Relaxed structures from a DFT study of As on In's site at the P core of the 30° Shockley partial in InP (F-43m)

They can include metastable forms and reference structures, such as a clean host or a free molecule. Learned potentials proposed many of the starting structures, and made any amorphous part.

The defect in the dipole's cell (AsIn287P288, charge -1, net moment 1 μB), relaxed in r2SCAN:
576
Lattice="22.3452 -20.4671 0.9988 21.172 20.4671 -0.9253 0 0 16.707" pbc="T T T"
P 13.008 9.784 -0.404
In 27.553 7.225 -0.256
P 27.518 9.781 -0.256
In 15.435 10.627 -0.274
In 29.911 10.659 -0.341
P 17.899 6.39 -0.228
P 25.147 6.375 -0.196
In 20.317 7.228 -0.192
P 20.289 9.783 -0.206
In 22.703 10.631 -0.202
P 15.469 13.189 -0.247
P 22.706 13.185 -0.159
In 17.893 14.04 -0.169
In 25.114 14.044 -0.194
In 25.221 3.82 -0.137
P 17.967 16.597 -0.074
P 25.142 16.591 -0.107
In 20.393 17.466 -0.052
In 15.865 0.443 0.007
In 22.943 0.413 0.019
P 13.54 -0.468 0.071
In 27.998 -2.984 0.233
In 13.534 -3.017 0.251
P 30.531 -7.241 0.394
P 32.975 -3.748 0.368
In 11.175 -6.537 0.469
In 32.95 -6.329 0.485
P 11.217 -4.03 0.462
P 8.739 -7.269 0.622
In 6.354 -2.959 0.711
In 35.416 -2.931 0.851
In 4.203 0.401 1.032
P 6.559 -0.452 1.06
P 42.952 -0.443 1.107
In 40.563 0.423 1.171
P 35.617 -0.399 1.283
P 4.412 2.963 1.275
P 9.896 -0.529 1.373
In 6.875 3.713 1.38
In 35.925 3.886 1.519
P 6.942 6.306 1.464
P 35.97 6.437 1.556
In 9.362 7.177 1.624
P 11.883 2.897 1.74
P 33.52 3.126 1.688
In 31.147 7.294 1.701
P 31.132 9.839 1.728
In 11.794 10.661 1.666
In 14.281 3.812 1.847
P 14.244 6.375 1.764
P 28.765 6.389 1.826
P 16.656 9.783 1.825
In 26.321 10.645 1.839
In 28.828 3.828 1.887
P 21.531 6.379 1.903
In 16.666 7.224 1.851
In 23.942 7.23 1.892
P 23.913 9.787 1.883
In 19.076 10.632 1.882
P 19.096 13.19 1.922
P 26.323 13.201 1.878
In 21.512 14.047 1.937
P 31.264 -0.457 1.977
P 19.187 2.977 1.95
P 26.43 2.969 1.955
In 21.599 3.823 1.966
P 21.57 16.603 2.035
In 23.983 17.476 2.006
P 24.179 -0.444 2.104
In 12.167 0.34 2.052
In 19.345 0.427 2.124
In 26.578 0.414 2.068
P 16.947 -0.424 2.164
P 19.528 -17.484 2.302
In 21.938 -16.623 2.259
P 22.007 -14.064 2.34
In 24.425 -13.215 2.349
P 19.585 -7.238 2.347
In 21.996 -6.394 2.335
P 21.93 -3.839 2.254
In 17.091 -2.977 2.279
In 24.344 -2.996 2.266
In 33.507 0.659 2.332
In 17.201 -13.193 2.397
P 24.448 -10.655 2.375
P 17.203 -10.639 2.419
In 19.611 -9.794 2.373
In 26.873 -9.821 2.425
P 26.86 -7.259 2.386
In 14.748 -6.39 2.428
P 14.698 -3.836 2.374
P 29.234 -3.845 2.354
In 31.653 -2.955 2.392
In 9.947 -2.916 2.382
In 29.281 -6.404 2.461
P 31.729 -10.707 2.567
In 12.375 -9.806 2.558
P 12.355 -7.258 2.59
P 34.163 -7.228 2.601
In 7.547 -6.383 2.718
In 36.598 -6.404 2.828
P 7.581 -3.838 2.756
P 36.658 -3.844 2.921
In 39.106 -3.012 3.02
P 2.966 -0.432 3.104
P 39.367 -0.462 3.242
In 0.584 0.434 3.158
As 7.99 0.434 3.332
In 36.978 0.37 3.352
P 8.097 2.823 3.526
P 37.097 2.956 3.571
P 10.578 6.275 3.735
In 34.775 7.272 3.66
In 10.57 3.672 3.778
In 32.38 3.988 3.804
P 32.346 6.517 3.792
In 12.991 7.195 3.833
P 13.004 9.774 3.774
In 29.929 10.676 3.826
P 17.892 6.374 3.95
In 27.56 7.244 3.915
P 27.529 9.8 3.917
In 15.429 10.63 3.902
P 15.456 13.195 3.93
P 15.527 2.97 3.966
P 30.037 2.967 3.962
In 17.951 3.815 4.023
In 25.22 3.825 4.035
P 25.156 6.382 3.977
In 20.311 7.225 3.985
P 20.294 9.784 3.97
In 22.709 10.644 3.974
P 22.728 13.205 4.014
In 17.882 14.04 4.011
In 25.14 14.08 3.976
In 30.124 0.386 4.104
P 22.819 2.97 4.061
P 17.944 16.598 4.116
P 25.212 16.645 4.065
In 20.366 17.467 4.129
P 27.734 -0.455 4.194
P 20.585 -0.438 4.196
In 15.636 0.421 4.205
In 22.977 0.418 4.183
P 23.127 -17.475 4.348
In 25.55 -16.613 4.347
In 20.718 -2.99 4.335
P 13.2 -0.431 4.303
In 18.316 -16.631 4.399
P 25.63 -14.056 4.442
In 20.799 -13.212 4.433
P 23.211 -7.247 4.431
In 18.377 -6.393 4.437
P 25.567 -3.853 4.373
P 18.317 -3.84 4.359
In 13.455 -2.977 4.442
In 27.986 -2.998 4.416
P 18.39 -14.067 4.472
In 28.063 -13.232 4.51
P 20.815 -10.651 4.459
P 28.096 -10.665 4.524
In 16.002 -9.795 4.516
In 23.23 -9.805 4.458
P 15.975 -7.245 4.497
In 25.631 -6.409 4.461
P 32.99 -3.735 4.542
P 13.603 -10.652 4.61
In 30.523 -9.809 4.632
P 30.535 -7.233 4.568
In 11.106 -6.312 4.635
P 11.025 -3.723 4.606
In 32.954 -6.32 4.659
P 8.736 -7.24 4.79
In 6.453 -2.914 4.865
In 35.457 -2.973 5.021
P 6.595 -0.317 5.121
In 33.593 0.653 5.13
In 4.164 0.469 5.19
P 42.881 -0.44 5.298
In 40.491 0.425 5.376
P 4.407 3.015 5.449
P 35.837 -0.474 5.485
In 6.855 3.824 5.553
P 6.928 6.382 5.614
In 35.952 3.893 5.676
P 35.98 6.441 5.734
In 9.369 7.193 5.789
In 11.795 10.667 5.84
P 11.845 2.885 5.943
P 33.564 3.104 5.861
P 14.231 6.356 5.945
In 31.141 7.304 5.898
P 31.13 9.847 5.905
In 14.275 3.79 6.032
In 28.817 3.833 6.028
P 28.76 6.393 5.997
In 16.657 7.213 6.024
P 16.652 9.775 5.997
In 26.316 10.634 6.012
P 19.193 2.975 6.122
P 26.421 2.969 6.128
In 21.604 3.821 6.14
P 21.531 6.377 6.077
In 23.942 7.226 6.064
P 23.909 9.782 6.058
In 19.074 10.626 6.054
P 19.098 13.184 6.092
P 26.305 13.189 6.056
In 21.513 14.046 6.107
P 31.47 -0.385 6.179
P 21.573 16.604 6.197
In 23.983 17.482 6.161
P 16.963 -0.436 6.25
P 24.153 -0.449 6.294
In 19.357 0.423 6.253
In 26.542 0.414 6.267
In 21.919 -16.617 6.439
P 21.928 -3.842 6.437
In 17.095 -2.988 6.431
In 24.341 -3 6.446
P 19.508 -17.482 6.48
P 22.001 -14.058 6.519
In 24.417 -13.204 6.529
P 19.585 -7.239 6.529
In 21.996 -6.397 6.515
P 14.705 -3.857 6.496
P 29.261 -3.821 6.527
In 12.083 0.388 6.507
In 17.209 -13.19 6.572
P 17.206 -10.637 6.6
P 24.448 -10.645 6.552
In 19.614 -9.794 6.553
In 26.874 -9.808 6.602
P 26.87 -7.245 6.562
In 14.755 -6.409 6.582
In 29.293 -6.385 6.636
In 31.683 -2.91 6.568
P 31.73 -10.696 6.74
In 12.374 -9.811 6.685
P 12.353 -7.262 6.661
P 34.162 -7.224 6.777
In 7.527 -6.412 6.888
In 9.929 -3.081 6.858
In 36.596 -6.406 7.018
P 7.52 -3.861 6.966
P 36.646 -3.848 7.129
In 39.085 -2.995 7.21
P 2.953 -0.424 7.251
In 0.57 0.437 7.312
In 7.653 0.467 7.311
P 39.306 -0.443 7.467
In 36.916 0.451 7.607
P 8.088 2.977 7.648
P 9.917 -0.618 7.725
P 37.096 3.007 7.762
In 34.763 7.28 7.832
P 10.578 6.321 7.915
P 13.008 9.787 7.949
In 10.567 3.741 7.96
In 32.365 3.904 7.952
P 32.354 6.458 7.957
In 12.999 7.213 8.012
In 29.909 10.657 8.002
P 15.56 2.972 8.14
P 30 3 8.126
P 17.898 6.386 8.124
In 27.552 7.224 8.094
P 20.288 9.782 8.146
P 27.516 9.78 8.093
In 15.437 10.628 8.079
P 15.468 13.19 8.106
In 30.179 0.451 8.209
P 22.816 2.966 8.24
In 17.971 3.833 8.194
In 25.221 3.819 8.215
P 25.147 6.375 8.155
In 20.316 7.226 8.16
In 22.702 10.631 8.15
P 22.703 13.187 8.192
In 17.893 14.04 8.184
In 25.11 14.041 8.156
P 25.131 16.595 8.242
P 27.787 -0.438 8.34
P 17.963 16.597 8.28
In 20.387 17.467 8.305
P 13.515 -0.487 8.437
P 20.541 -0.435 8.375
In 15.853 0.434 8.359
In 22.944 0.411 8.368
P 23.119 -17.472 8.521
In 25.537 -16.6 8.536
P 18.298 -3.836 8.533
P 25.58 -3.844 8.548
In 20.704 -2.988 8.51
In 18.327 -16.62 8.586
P 25.625 -14.045 8.622
In 20.802 -13.207 8.616
P 20.821 -10.648 8.639
In 23.235 -9.801 8.64
P 23.218 -7.244 8.609
In 18.366 -6.392 8.613
In 25.638 -6.402 8.638
In 13.548 -3.04 8.611
In 27.999 -2.984 8.586
P 18.394 -14.059 8.653
In 28.059 -13.222 8.698
P 28.093 -10.656 8.705
In 15.988 -9.798 8.692
P 15.96 -7.243 8.674
P 30.532 -7.233 8.746
P 32.976 -3.744 8.722
P 13.578 -10.632 8.779
In 30.521 -9.808 8.809
In 11.178 -6.562 8.808
In 32.951 -6.324 8.837
P 11.222 -4.047 8.792
P 8.735 -7.268 8.956
In 6.351 -3.003 9.087
In 35.417 -2.929 9.205
P 6.381 -0.446 9.295
In 4.051 0.473 9.387
P 42.935 -0.442 9.484
In 40.548 0.424 9.537
P 35.619 -0.396 9.638
P 4.403 3.01 9.625
In 6.859 3.833 9.722
P 6.922 6.391 9.805
In 35.925 3.887 9.873
P 35.969 6.438 9.908
P 9.97 -0.639 9.973
P 33.52 3.128 10.042
In 9.364 7.203 9.98
In 11.798 10.67 10.019
P 11.898 2.919 10.08
P 14.248 6.38 10.118
In 31.146 7.29 10.05
P 31.13 9.834 10.072
In 14.308 3.821 10.198
In 28.827 3.826 10.239
P 28.763 6.386 10.177
In 16.672 7.226 10.204
In 23.94 7.224 10.244
P 16.657 9.785 10.178
P 23.907 9.78 10.235
In 19.077 10.632 10.234
In 26.316 10.63 10.19
P 26.31 13.184 10.228
P 31.264 -0.456 10.331
P 19.19 2.975 10.302
P 26.429 2.967 10.308
In 21.602 3.821 10.318
P 21.529 6.376 10.255
P 19.095 13.19 10.275
In 21.51 14.045 10.292
In 12.25 0.399 10.447
In 26.578 0.412 10.42
P 21.568 16.602 10.387
In 23.981 17.47 10.362
P 16.962 -0.432 10.502
P 24.179 -0.446 10.455
In 19.356 0.424 10.468
In 21.927 -16.618 10.623
P 21.931 -3.841 10.606
In 17.108 -2.986 10.627
In 24.345 -2.998 10.619
P 19.52 -17.482 10.661
P 22.003 -14.059 10.7
In 24.419 -13.208 10.718
P 24.446 -10.649 10.735
In 19.612 -9.795 10.728
P 26.859 -7.252 10.743
P 19.585 -7.24 10.7
In 21.997 -6.396 10.689
P 14.719 -3.859 10.72
P 29.234 -3.843 10.709
In 31.653 -2.953 10.746
In 33.507 0.661 10.687
In 17.201 -13.194 10.751
P 17.203 -10.64 10.772
In 26.869 -9.812 10.786
In 14.759 -6.412 10.776
In 29.282 -6.401 10.816
In 9.967 -3.112 10.786
P 31.73 -10.687 10.92
In 12.38 -9.829 10.9
P 12.366 -7.285 10.923
P 34.165 -7.221 10.954
In 7.54 -6.433 11.065
P 7.563 -3.886 11.122
In 36.6 -6.401 11.182
In 7.827 0.413 11.214
P 36.658 -3.841 11.275
In 39.106 -3.01 11.377
P 2.96 -0.439 11.486
In 0.577 0.434 11.536
P 39.363 -0.462 11.609
In 36.975 0.373 11.712
P 8.145 2.919 11.778
P 37.094 2.959 11.928
In 34.773 7.27 12.014
In 10.606 3.719 12.118
P 10.59 6.307 12.087
P 32.343 6.518 12.145
P 13.009 9.786 12.127
In 32.378 3.989 12.158
In 13.005 7.211 12.189
In 29.928 10.655 12.178
P 15.538 2.97 12.32
P 30.035 2.967 12.315
P 17.894 6.375 12.304
P 25.154 6.378 12.33
In 20.312 7.223 12.339
In 27.558 7.237 12.268
P 20.291 9.78 12.323
P 27.526 9.791 12.27
In 15.434 10.636 12.256
In 22.705 10.634 12.329
P 15.458 13.199 12.283
In 25.13 14.052 12.334
P 22.818 2.969 12.415
In 17.961 3.818 12.377
In 25.22 3.822 12.389
P 22.719 13.192 12.368
In 17.885 14.041 12.366
P 25.195 16.609 12.417
P 27.732 -0.455 12.548
P 20.589 -0.439 12.546
In 22.981 0.416 12.534
In 30.122 0.386 12.458
P 17.947 16.599 12.47
In 20.37 17.465 12.487
P 13.273 -0.452 12.642
In 15.691 0.422 12.555
P 23.129 -17.474 12.705
In 25.554 -16.618 12.726
P 25.566 -3.853 12.73
P 18.321 -3.842 12.714
In 20.722 -2.991 12.688
In 18.313 -16.629 12.759
P 18.388 -14.065 12.83
P 25.631 -14.059 12.807
In 20.797 -13.21 12.795
P 20.813 -10.649 12.818
In 23.229 -9.804 12.821
P 23.209 -7.245 12.789
In 18.378 -6.395 12.791
In 25.631 -6.41 12.822
In 13.491 -3.004 12.789
In 27.985 -2.998 12.771
In 28.059 -13.221 12.89
P 28.095 -10.656 12.886
In 16.001 -9.8 12.871
P 15.977 -7.25 12.854
P 30.535 -7.229 12.924
P 32.99 -3.733 12.896
P 13.601 -10.655 12.966
In 30.523 -9.804 12.991
In 11.129 -6.392 12.988
In 32.954 -6.317 13.014
P 11.086 -3.817 12.966
P 8.738 -7.265 13.14
In 6.441 -2.998 13.261
In 35.456 -2.972 13.376
P 6.725 -0.446 13.394
In 4.294 0.411 13.521
In 33.589 0.655 13.485
P 42.889 -0.444 13.673
In 40.499 0.425 13.739
P 35.832 -0.473 13.842
P 4.452 2.971 13.79
In 6.902 3.782 13.88
In 35.949 3.896 14.033
P 6.942 6.353 13.967
P 35.976 6.445 14.092
P 33.561 3.106 14.216
In 9.371 7.19 14.152
In 11.796 10.668 14.196
P 11.862 2.89 14.279
P 14.238 6.364 14.298
In 31.14 7.303 14.254
P 31.128 9.845 14.264
In 14.282 3.798 14.384
In 28.815 3.833 14.382
P 21.531 6.376 14.431
P 28.758 6.392 14.353
In 16.662 7.219 14.379
In 23.942 7.222 14.419
P 16.654 9.78 14.351
P 23.906 9.776 14.413
In 19.076 10.628 14.41
In 26.314 10.624 14.369
P 19.1 13.186 14.447
P 26.303 13.174 14.413
P 31.467 -0.385 14.534
P 19.195 2.976 14.479
P 26.42 2.969 14.482
In 21.605 3.821 14.495
In 21.516 14.046 14.464
In 23.997 17.477 14.521
P 16.986 -0.435 14.611
In 19.374 0.425 14.608
In 26.54 0.414 14.622
P 21.581 16.603 14.551
P 24.151 -0.448 14.65
P 19.513 -17.482 14.836
In 21.926 -16.621 14.8
P 21.926 -3.839 14.794
In 17.103 -2.986 14.788
In 24.339 -2.998 14.802
In 12.142 0.378 14.801
P 22.004 -14.061 14.876
In 17.205 -13.188 14.929
In 24.423 -13.211 14.896
P 24.45 -10.651 14.911
In 19.61 -9.792 14.909
P 26.87 -7.252 14.922
P 19.581 -7.236 14.887
In 14.757 -6.411 14.94
In 21.993 -6.394 14.872
P 14.716 -3.86 14.86
P 29.26 -3.822 14.883
In 31.682 -2.911 14.923
P 17.202 -10.634 14.959
In 12.376 -9.82 15.049
In 26.877 -9.817 14.971
P 12.36 -7.276 15.038
In 29.292 -6.387 14.993
P 31.732 -10.697 15.095
P 34.162 -7.223 15.131
In 9.958 -3.144 15.175
In 7.534 -6.448 15.252
P 7.546 -3.914 15.337
In 36.596 -6.406 15.372
P 36.647 -3.848 15.482
In 39.087 -2.997 15.564
P 3.037 -0.435 15.592
In 0.641 0.427 15.659
In 7.714 0.376 15.661
P 39.304 -0.444 15.821
P 10.021 -0.677 15.858
In 36.915 0.452 15.961
P 8.111 2.916 15.986
P 37.097 3.007 16.116
In 34.761 7.284 16.192
In 10.575 3.71 16.317
In 32.364 3.906 16.307
P 10.582 6.301 16.266
P 32.352 6.46 16.314
In 12.995 7.208 16.365
P 15.556 2.98 16.498
P 29.999 3 16.481
In 30.178 0.452 16.563
P 22.816 2.967 16.596
In 17.966 3.837 16.55
P 20.539 -0.432 16.738
P 27.785 -0.438 16.694
P 23.145 -17.48 16.87
In 18.328 -16.62 16.94
In 25.577 -16.64 16.884
P 18.295 -3.831 16.897
P 25.579 -3.844 16.903
In 20.701 -2.984 16.868
P 18.392 -14.059 17.007
P 25.642 -14.077 16.973
In 20.8 -13.207 16.969
P 20.819 -10.648 16.992
In 23.233 -9.8 16.993
P 15.955 -7.235 17.038
P 23.217 -7.243 16.962
In 18.361 -6.387 16.971
In 25.637 -6.401 16.993
In 28.083 -13.27 17.067
P 28.101 -10.693 17.064
P 13.575 -10.627 17.147
In 15.984 -9.791 17.051
In 30.52 -9.818 17.166
